Simulation summary

AlMnV<sub>4</sub> (space group C2/m, monoclinic) was studied in r2SCAN, where its states at the Fermi level per eV per atom of its element (V 3d) equals 0.81, its states at the Fermi level per eV per atom of its element (Mn 3d) equals 0.62 and its states at the Fermi level per eV per atom of its element (Al 3p) equals 0.24.
Ti<sub>2</sub>NpLi<sub>3</sub>Se<sub>6</sub> (space group C2/m, monoclinic) was studied in r2SCAN, where its states at the Fermi level per eV per atom of its element (Np 6d) equals 0.058, its states at the Fermi level per eV per atom of its element (Np 5f) equals 0.23, its states at the Fermi level per eV per atom of its element (Ti 3d) equals 0.86 and its states at the Fermi level per eV per atom of its element (Se 4p) equals 0.046.
Within r2SCAN, Zn<sub>5</sub>TiZr<sub>6</sub> (space group Cmmm, orthorhombic) is found to have a states at the Fermi level per eV per atom of its element (Zr 4d) of 0.81, a states at the Fermi level per eV per atom of its element (Ti 3d) of 0.40 and a states at the Fermi level per eV per atom of its element (Zn 3d) of 0.011.
ScFeCo2 (space group R-3m) was studied in r2SCAN, where its states at the Fermi level per eV per atom of its element (Sc 3d) equals 0.40, its states at the Fermi level per eV per atom of its element (Fe 3d) equals 0.37 and its states at the Fermi level per eV per atom of its element (Co 3d) equals 0.73.
Within r2SCAN, IrInO<sub>4</sub> (space group I4<sub>1</sub>md, tetragonal) is found to have a states at the Fermi level per eV per atom of its element (In 5s) of 0.004, a states at the Fermi level per eV per atom of its element (In 5p) of 0.003, a states at the Fermi level per eV per atom of its element (Ir 5d) of 0.15 and a states at the Fermi level per eV per atom of its element (O 2p) of 0.041.
Au<sub>6</sub>Y<sub>5</sub>Ca (space group Cmmm, orthorhombic) was studied in r2SCAN, where its states at the Fermi level per eV per atom of its element (Ca 3d) equals 0.36, its states at the Fermi level per eV per atom of its element (Y 4d) equals 0.69 and its states at the Fermi level per eV per atom of its element (Au 5d) equals 0.078.
Within r2SCAN, PdRhFe<sub>6</sub> (space group Cmmm, orthorhombic) is found to have a states at the Fermi level per eV per atom of its element (Fe 3d) of 0.54, a states at the Fermi level per eV per atom of its element (Rh 4d) of 0.31 and a states at the Fermi level per eV per atom of its element (Pd 4d) of 0.45.
Within r2SCAN+rVV10, GaScTe<sub>2</sub> (space group R-3m, rhombohedral) is found to have a states at the Fermi level per eV per atom of its element (Sc 3d) of 0.36, a states at the Fermi level per eV per atom of its element (Ga 4s) of 0.017, a states at the Fermi level per eV per atom of its element (Ga 4p) of 0.005, a states at the Fermi level per eV per atom of its element (Te 5s) of 0.002 and a states at the Fermi level per eV per atom of its element (Te 5p) of 0.024.
AlPtCaSr (space group R3m, rhombohedral) was studied in r2SCAN+rVV10, where its states at the Fermi level per eV per atom of its element (Sr 4d) equals 0.63, its states at the Fermi level per eV per atom of its element (Ca 3d) equals 0.45, its states at the Fermi level per eV per atom of its element (Pt 5d) equals 0.20 and its states at the Fermi level per eV per atom of its element (Al 3p) equals 0.97.
Within r2SCAN, AlCuV<sub>2</sub> (space group I4/mmm, tetragonal) is found to have a states at the Fermi level per eV per atom of its element (V 3d) of 0.78, a states at the Fermi level per eV per atom of its element (Cu 3d) of 0.13 and a states at the Fermi level per eV per atom of its element (Al 3p) of 0.18.
Within r2SCAN, In<sub>3</sub>CuSc<sub>3</sub>Si<sub>2</sub> (space group P-62m, hexagonal) is found to have a states at the Fermi level per eV per atom of its element (Sc 3d) of 0.85, a states at the Fermi level per eV per atom of its element (Cu 3d) of 0.14, a states at the Fermi level per eV per atom of its element (In 5s) of 0.062, a states at the Fermi level per eV per atom of its element (In 5p) of 0.21 and a states at the Fermi level per eV per atom of its element (Si 3p) of 0.23.
Ba<sub>4</sub>RbF<sub>10</sub> (space group I4/mmm, tetragonal) was studied in r2SCAN, where its states at the Fermi level per eV per atom of its element (Ba 5d) equals 0.005 and its states at the Fermi level per eV per atom of its element (F 2p) equals 0.48.
Within r2SCAN, CaPt2Ga2 (space group I4/mmm) is found to have a states at the Fermi level per eV per atom of its element (Ca 3d) of 0.30, a states at the Fermi level per eV per atom of its element (Pt 5d) of 0.21, a states at the Fermi level per eV per atom of its element (Ga 4s) of 0.040 and a states at the Fermi level per eV per atom of its element (Ga 4p) of 0.33.
CrMo<sub>4</sub>V (space group P4/mmm, tetragonal) was studied in r2SCAN, where its states at the Fermi level per eV per atom of its element (V 3d) equals 0.49, its states at the Fermi level per eV per atom of its element (Mo 4d) equals 0.41 and its states at the Fermi level per eV per atom of its element (Cr 3d) equals 0.77.
CaRuGe3 (space group I4mm) was studied in r2SCAN, where its states at the Fermi level per eV per atom of its element (Ca 3d) equals 0.34, its states at the Fermi level per eV per atom of its element (Ru 4d) equals 0.85, its states at the Fermi level per eV per atom of its element (Ge 4s) equals 0.063 and its states at the Fermi level per eV per atom of its element (Ge 4p) equals 0.35.
ZnBe<sub>2</sub>Zr<sub>2</sub> (space group Cmmm, orthorhombic) was studied in r2SCAN, where its states at the Fermi level per eV per atom of its element (Zr 4d) equals 0.84 and its states at the Fermi level per eV per atom of its element (Zn 3d) equals 0.020.
Within r2SCAN, Zn<sub>9</sub>Ca<sub>3</sub>Ge<sub>2</sub> (space group Immm, orthorhombic) is found to have a states at the Fermi level per eV per atom of its element (Ca 3d) of 0.58, a states at the Fermi level per eV per atom of its element (Zn 3d) of 0.009, a states at the Fermi level per eV per atom of its element (Ge 4s) of 0.039 and a states at the Fermi level per eV per atom of its element (Ge 4p) of 0.41.
Within r2SCAN, Pt2Cu3Ga8 (space group Cmmm) is found to have a states at the Fermi level per eV per atom of its element (Pt 5d) of 0.18, a states at the Fermi level per eV per atom of its element (Cu 3d) of 0.099, a states at the Fermi level per eV per atom of its element (Ga 4s) of 0.070 and a states at the Fermi level per eV per atom of its element (Ga 4p) of 0.29.
SrMn7O12 (space group Im-3) was studied in r2SCAN+U, where its states at the Fermi level per eV per atom of its element (Sr 4d) equals 0.006, its states at the Fermi level per eV per atom of its element (Mn 3d) equals 0.18 and its states at the Fermi level per eV per atom of its element (O 2p) equals 0.083.
Within r2SCAN, RhMg<sub>11</sub>La (space group C2/m, monoclinic) is found to have a states at the Fermi level per eV per atom of its element (La 5d) of 1.74, a states at the Fermi level per eV per atom of its element (La 4f) of 0.10 and a states at the Fermi level per eV per atom of its element (Rh 4d) of 0.62.
Pt<sub>4</sub>YGe<sub>12</sub> (space group Im-3, cubic) was studied in r2SCAN, where its states at the Fermi level per eV per atom of its element (Y 4d) equals 0.50, its states at the Fermi level per eV per atom of its element (Pt 5d) equals 0.15, its states at the Fermi level per eV per atom of its element (Ge 4s) equals 0.043 and its states at the Fermi level per eV per atom of its element (Ge 4p) equals 0.57.
Pd<sub>8</sub>As (space group I4/mmm, tetragonal) was studied in r2SCAN, where its states at the Fermi level per eV per atom of its element (Pd 4d) equals 1.17, its states at the Fermi level per eV per atom of its element (As 4s) equals 0.16 and its states at the Fermi level per eV per atom of its element (As 4p) equals 0.26.
Zn<sub>2</sub>YLaGe<sub>2</sub> (space group P6<sub>3</sub>/mmc, hexagonal) was studied in r2SCAN, where its states at the Fermi level per eV per atom of its element (La 5d) equals 0.70, its states at the Fermi level per eV per atom of its element (La 4f) equals 0.060, its states at the Fermi level per eV per atom of its element (Y 4d) equals 1.14, its states at the Fermi level per eV per atom of its element (Zn 3d) equals 0.012, its states at the Fermi level per eV per atom of its element (Ge 4s) equals 0.010 and its states at the Fermi level per eV per atom of its element (Ge 4p) equals 0.12.
Within r2SCAN, ZnIrCa (space group C2/m, monoclinic) is found to have a states at the Fermi level per eV per atom of its element (Ca 3d) of 0.089, a states at the Fermi level per eV per atom of its element (Ir 5d) of 0.28 and a states at the Fermi level per eV per atom of its element (Zn 3d) of 0.005.
PdTiGe (space group P6<sub>3</sub>mc, hexagonal) was studied in r2SCAN, where its states at the Fermi level per eV per atom of its element (Ti 3d) equals 0.43, its states at the Fermi level per eV per atom of its element (Pd 4d) equals 0.12, its states at the Fermi level per eV per atom of its element (Ge 4s) equals 0.004 and its states at the Fermi level per eV per atom of its element (Ge 4p) equals 0.097.
Within r2SCAN, In<sub>21</sub>Pd<sub>10</sub>Sm<sub>4</sub> (space group C2/m, monoclinic) is found to have a states at the Fermi level per eV per atom of its element (Sm 5d) of 0.59, a states at the Fermi level per eV per atom of its element (Pd 4d) of 0.17, a states at the Fermi level per eV per atom of its element (In 5s) of 0.051 and a states at the Fermi level per eV per atom of its element (In 5p) of 0.25.
Within r2SCAN, CuHf<sub>10</sub>Sb<sub>5</sub> (space group I422, tetragonal) is found to have a states at the Fermi level per eV per atom of its element (Hf 5d) of 0.65, a states at the Fermi level per eV per atom of its element (Cu 3d) of 0.12, a states at the Fermi level per eV per atom of its element (Sb 5s) of 0.010 and a states at the Fermi level per eV per atom of its element (Sb 5p) of 0.079.
Fe<sub>3</sub>MnZr<sub>2</sub> (space group R-3m, rhombohedral) was studied in r2SCAN, where its states at the Fermi level per eV per atom of its element (Zr 4d) equals 0.26, its states at the Fermi level per eV per atom of its element (Mn 3d) equals 0.22 and its states at the Fermi level per eV per atom of its element (Fe 3d) equals 0.25.
Within r2SCAN, V3Ru4Ga (space group Pmmm) is found to have a states at the Fermi level per eV per atom of its element (V 3d) of 1.44, a states at the Fermi level per eV per atom of its element (Ru 4d) of 0.49, a states at the Fermi level per eV per atom of its element (Ga 4s) of 0.027 and a states at the Fermi level per eV per atom of its element (Ga 4p) of 0.045.
NiCoB (space group Fmmm, orthorhombic) was studied in r2SCAN, where its states at the Fermi level per eV per atom of its element (Co 3d) equals 0.74, its states at the Fermi level per eV per atom of its element (Ni 3d) equals 0.62 and its states at the Fermi level per eV per atom of its element (B 2p) equals 0.16.
Zn<sub>2</sub>CuPd<sub>6</sub> (space group P4<sub>2</sub>/mnm, tetragonal) was studied in r2SCAN, where its states at the Fermi level per eV per atom of its element (Pd 4d) equals 0.20, its states at the Fermi level per eV per atom of its element (Cu 3d) equals 0.10 and its states at the Fermi level per eV per atom of its element (Zn 3d) equals 0.003.
Within r2SCAN, SrPd2Al10 (space group Cmcm) is found to have a states at the Fermi level per eV per atom of its element (Sr 4d) of 0.35, a states at the Fermi level per eV per atom of its element (Pd 4d) of 0.20 and a states at the Fermi level per eV per atom of its element (Al 3p) of 0.23.